{"formula": "C on Ga's site with added H near the interface of Al2O3 on GaN(0001)", "case": "1.3 Å into the GaN from interface 1, the Ga face, (0001), of GaN against Al2O3", "xc": "HSE06", "remark": "one site in one model; a metastable level; the passivant doesn't stay bonded at the defect; its depth differs with its charge; this method missed its lab check", "E(+2/+1) − EV, with EV of GaN [eV]": 2.37}